{"compound": "baddeleyite (ZrO2)", "system": "nearest-neighbor F(i)–F(O) pair, charge +1, spin 1/2, on the O site with 3 Zr at a mean 2.09 Å, about C1 symmetry, nucleus: Zr with 6 O at 2.05 to 2.29 Å and 2 F at 2.25 to 2.30 Å, 2.29 Å from the atom with the most spin", "method": "HSE06", "remark": "the isotropic part is numerically unsure by about 3 MHz; the isotropic part lacks core polarization", "⁹¹Zr hyperfine interaction tensor eigenvalue closest to zero [MHz]": 6.13, "A(⁹¹Zr) principal value (middle in magnitude) [MHz]": 6.53, "⁹¹Zr principal hyperfine coupling constant of largest magnitude [MHz]": 7.35}
{"compound": "HfZrO4", "space_group": "Pc", "system": "nearest-neighbor Y(Zr)–Ti(Hf) pair, polar orthorhombic phase, Hf and Zr in alternate (001) planes, charge 0, spin 1/2, about C1 symmetry, nucleus: Zr with 7 O at 1.98 to 2.29 Å, 3.15 Å from the atom with the most spin", "method": "HSE06", "remark": "hardly checked against measurements for such a metal; a lower, rearranged state exists; the isotropic part is numerically unsure by about 3 MHz; the isotropic part lacks core polarization", "⁹¹Zr hyperfine interaction tensor eigenvalue closest to zero [MHz]": 3.29, "A(⁹¹Zr) principal value (middle in magnitude) [MHz]": 3.87, "⁹¹Zr principal hyperfine coupling constant of largest magnitude [MHz]": 4.14}